DFT results

compound; system; functional; remark; transition level above valence band of amorphous In2O3 (+3/+1) [eV]
near-interface Ge_In in an a-HfO₂/a-In₂O₃ stack; 3.1 Å into the amorphous In2O3 from interface 1; HISS; "one site in one model; includes a wider rearrangement of the stack; the same calculation in HSE06 missed its lab check"; 1.90